{"compound": "Mg2Cd3AgCu2", "space_group": "C222", "method": "SevenNet-l3i5 (machine-learned potential)", "remark": "doubtful: the cell and its end members may not have kept one structure", "energy of mixing ΔE_mix (reference states: MgAg2Cu and MgCd2Cu, both in space group I4/mmm) [meV per atom]": -10.84}